In2Te5 [I4/m]; LDA; hole conductivity effective mass (directional harmonic mean) 0.281 m_0; arithmetic mean of the Voigt and Reuss shear moduli 16.45 GPa; E_Hill 39.89 GPa; c11 47.69 GPa; c12 6.67 GPa
Al₂InN₃ [P3̄m1, trigonal]; LDA (remark: doubtful); hole conductivity effective mass (directional harmonic mean) 0.757 m_0
Cu3TeS3Cl [R3m], +1% biaxial strain in the (11-20) plane; PBE (remark: doubtful); hole conductivity effective mass (directional harmonic mean) 0.970 m_0
MgPbSSe [R3m, rhombohedral], -2.4% equibiaxial strain in (112̄0); PBEsol; hole conductivity effective mass (directional harmonic mean) 0.270 m_0
BaCdAsF [P4/nmm, tetragonal], uniaxial strain ε = +1% along [001]; LDA; hole conductivity effective mass (directional harmonic mean) 0.330 m_0
In₄Ga₄P₅As₃ [P1, triclinic]; PBE; hole conductivity effective mass (directional harmonic mean) 0.071 m_0; energy measured from that of the Cm ordering with an unlike-pair fraction of 50% -2.359 meV atom⁻¹
SrMgTi₂O₆ [I4mm, tetragonal]; rSCAN (remark: doubtful); hole conductivity effective mass (directional harmonic mean) 1.436 m_0
LaAl3O6 [R3]; PBE+D3 (remark: doubtful); hole conductivity effective mass (directional harmonic mean) 1.918 m_0
cubic CaZrO3 [Pm-3m]; PW91 (remark: doubtful); hole conductivity effective mass (directional harmonic mean) 1.295 m_0
Cd₂Zn₂S₃Se [P3m1, trigonal]; PBE+D3(BJ); hole conductivity effective mass (directional harmonic mean) 0.342 m_0
LaLuAl₂O₆ [I4̄2m, tetragonal], +0.75% equibiaxial strain in (001); PBE; hole conductivity effective mass (directional harmonic mean) 1.103 m_0; strain energy per atom 0.977 meV atom⁻¹; mean in-plane stress σ∥ (positive = tensile) 2.193 GPa
Ba₄HfSnO₈ [C2/m, monoclinic]; LDA (remark: doubtful); hole conductivity effective mass (directional harmonic mean) 1.605 m_0
Bi₂Te₂Se, two-dimensional (2D) nanosheet; SCAN; hole conductivity effective mass (directional harmonic mean) 0.307 m_0
BiSeI [Pnma]; LDA; hole conductivity effective mass (directional harmonic mean) 0.912 m_0
Cs4BiTaCl12 [R-3m], +0.5% biaxial strain in the (0001) plane; r2SCAN+D3(BJ)-ATM; hole conductivity effective mass (directional harmonic mean) 2.740 m_0; strain energy per atom 0.112 meV atom⁻¹; mean in-plane stress σ∥ (positive = tensile) 0.111 GPa
HfZrBr₈ [P2, monoclinic], keeping the HfZrCl₈ lattice; PBE+D3(BJ); hole conductivity effective mass (directional harmonic mean) 0.711 m_0